Computed values

At the PBE+D3(BJ) level, phosphorus replacing selenium (PSe) in PtSeTe [P3m1, #156] (25% P) shows a lattice parameter along the a axis of 3.896 Å, a unit cell dimension c of 4.842 Å, an average distance from the dopant site to its 3 nearest neighbors of 2.454 Å and a change in average atomic volume of -2.616 %.
At the r²SCAN level, V2MoRu [Fm-3m] shows a lattice parameter along the a axis of 6.046 Å, a crystallographic density D_x of 8.985 g/cm^3, an average nearest-neighbor distance of 2.618 Å and a minimum interatomic distance of 2.618 Å.
According to GGA-PBEsol, AgCuGa₂O₄ [P6̄m2, #187] has a lattice parameter along the a axis of 2.981 Å and a unit cell dimension c of 11.89 Å.
At the GGA-PBE level, tin replacing antimony (SnSb) (site 2 of 2) in Al₄AsPSb₂ [Pm, #6] (1 in 8) shows a lattice parameter along the a axis of 5.961 Å, a b-axis length of 4.121 Å, a unit cell dimension c of 8.425 Å, an average distance from the dopant site to its 4 nearest neighbors of 2.652 Å and a change in average atomic volume of -0.076 %.
At the GGA-PBE level, bromine replacing sulfur (BrS) (next to 3 Ga and 1 Li) in lithium gallium disulfide (LiGaS₂) [R3m, #160] (7.14% Br) shows a lattice parameter along the a axis of 3.929 Å, a unit cell dimension c of 19.35 Å, an average distance from the dopant site to its 4 nearest neighbors of 2.778 Å and a change in average atomic volume of 5.037 %.
At the r²SCAN level, ZrHf₂O₆ [C222, #21] shows a lattice parameter along the a axis of 6.138 Å, a b-axis length of 10.70 Å, a unit cell dimension c of 6.763 Å, a crystallographic density D_x of 4.070 g/cm^3, an average nearest-neighbor distance of 1.940 Å and an average nearest-neighbor distance around Zr (CN = 4) of 1.961 Å.
According to GGA-PBEsol, Bi substituting for Sn in Mn2ZrSnO6 [R3] (1 in 4) has a lattice parameter along the a axis of 5.367 Å, a unit cell dimension c of 14.30 Å, an average distance from the dopant site to its 6 nearest neighbors of 2.320 Å and a change in average atomic volume of 0.832 %.
According to GGA-PBEsol, F substituting for O in α-cristobalite GeO2 [P41212] (1 in 16) has a lattice parameter along the a axis of 4.996 Å, a unit cell dimension c of 7.508 Å, an average distance from the dopant site to its 2 nearest neighbors of 2.137 Å and a change in average atomic volume of 4.786 %.
According to GGA-PBE, Ta2CuAl [Pmmm] has a lattice parameter along the a axis of 2.838 Å, a b-axis length of 4.012 Å, a unit cell dimension c of 5.595 Å, a crystallographic density D_x of 11.79 g/cm^3, an average nearest-neighbor distance of 2.784 Å and a minimum interatomic distance of 2.771 Å.
At the DFT-LDA level, W substituting for Ta (site 2 of 2) in LaYTa2O8 [P2] (1 in 4) shows a lattice parameter along the a axis of 5.168 Å, a b-axis length of 5.512 Å, a unit cell dimension c of 5.318 Å, an average distance from the dopant site to its 6 nearest neighbors of 1.996 Å and a change in average atomic volume of -0.125 %.
According to GGA-PBE, tin replacing zirconium (SnZr) (site 1 of 2) in HfZr₄N₅ [R3̄m, #166] (8.33% Sn) has a lattice parameter along the a axis of 3.252 Å, a unit cell dimension c of 40.24 Å, an average distance from the dopant site to its 6 nearest neighbors of 2.414 Å and a change in average atomic volume of 1.959 %.
When PbTe (Fm-3m) is measured, a = 6.462 Å (298 K) and the density is 8.16 g/cm³ (altaite, 293 K). According to r²SCAN, rock-salt PbTe [Fm-3m] has a lattice parameter along the a axis of 6.536 Å, a crystallographic density D_x of 7.965 g/cm^3, an average nearest-neighbor distance of 3.268 Å and an average nearest-neighbor distance around Te (CN = 6) of 3.268 Å.
At the PBE+D3(BJ) level, Ga substituting for In (site 2 of 4) in In4Se3S [P3m1] (1 in 16) shows a lattice parameter along the a axis of 3.983 Å, a unit cell dimension c of 16.43 Å, an average distance from the dopant site to its 4 nearest neighbors of 2.536 Å and a change in average atomic volume of -1.083 %.
Experiment gives SrTiO3 (Pm-3m) a density of 5.1 g/cm³ (synthetic, specific gravity). According to GGA-PBEsol, strontium titanium oxide (SrTiO₃) [P4mm, #99] has a lattice parameter along the a axis of 3.894 Å, a unit cell dimension c of 3.904 Å, a crystallographic density D_x of 5.147 g/cm^3, an average nearest-neighbor distance of 2.081 Å and an average nearest-neighbor distance around Sr (CN = 12) of 2.756 Å.
At the GGA-PBEsol level, Mg3Zn2O5 [C2/m] shows a lattice parameter along the a axis of 9.941 Å, a b-axis length of 2.998 Å, a unit cell dimension c of 7.328 Å, a crystallographic density D_x of 4.957 g/cm^3, an average nearest-neighbor distance of 2.106 Å and a lattice angle β of the conventional cell of 119.5 degrees.
According to GGA-PBE, HfSnGe₂O₈ [Cm, #8] has a lattice parameter along the a axis of 10.73 Å, a b-axis length of 3.896 Å, a unit cell dimension c of 7.711 Å, a crystallographic density D_x of 6.295 g/cm^3, an average nearest-neighbor distance of 1.937 Å and a lattice angle β of the conventional cell of 111.0 degrees.
In experiments on CdS (P63mc), a = 4.137, c = 6.716 Å (hexagonal) and the density is 4.82 g/cm³ (300 K). At the GGA-PBE level, wurtzite cadmium(II) sulfide [P6₃mc, #186] shows a lattice parameter along the a axis of 4.203 Å, a unit cell dimension c of 6.840 Å, a crystallographic density D_x of 4.584 g/cm^3, an average nearest-neighbor distance of 2.569 Å and a minimum interatomic distance of 2.569 Å.
At the r²SCAN level, S substituting for Br in Mg4AsBr3Cl2 [P31m] (1 in 9) shows a lattice parameter along the a axis of 7.464 Å, a unit cell dimension c of 5.517 Å, an average distance from the dopant site to its 3 nearest neighbors of 2.394 Å and a change in average atomic volume of 0.499 %.
Measurements on SiC (P63mc) find a = 3.081, c = 10.085 Å (4H) and a density of 3.21 g/cm³ (4H). According to GGA-PBE, 4H-carborundum has a lattice parameter along the a axis of 3.093 Å, a unit cell dimension c of 10.12 Å, a crystallographic density D_x of 3.175 g/cm^3, an average nearest-neighbor distance of 1.894 Å and a shortest distance between non-H atoms of 1.892 Å.
According to GGA-PBEsol, S substituting for P in ZnGeP2 [P-4m2] (1 in 16) has a lattice parameter along the a axis of 3.833 Å, a unit cell dimension c of 5.420 Å, an average distance from the dopant site to its 4 nearest neighbors of 2.411 Å and a change in average atomic volume of 0.829 %.
According to r²SCAN, Pb₆SeTe₅ [P3̄m1, #164] has a lattice parameter along the a axis of 4.579 Å, a unit cell dimension c of 22.44 Å, a crystallographic density D_x of 7.986 g/cm^3, an average nearest-neighbor distance of 3.227 Å and a minimum interatomic distance of 3.130 Å.
According to GGA-PBE, Ga₄PAs₂Sb [P3m1, #156] has a lattice parameter along the a axis of 4.092 Å and a unit cell dimension c of 13.51 Å.
At the GGA-PBE level, gallium replacing zinc (GaZn) (site 3 of 3) in 6H-zinc(II) sulfide (1 in 18) shows a lattice parameter along the a axis of 3.862 Å, a unit cell dimension c of 18.99 Å, an average distance from the dopant site to its 4 nearest neighbors of 2.490 Å and a change in average atomic volume of 1.407 %.
At the GGA-PBE level, nitrogen replacing carbon (NC) (next to 1 Si and 3 Ti) in TiSiC₂ [P6₃mc, #186] (1 in 16) shows a lattice parameter along the a axis of 3.229 Å, a unit cell dimension c of 10.41 Å, an average distance from the dopant site to its 4 nearest neighbors of 1.941 Å and a change in average atomic volume of -0.546 %.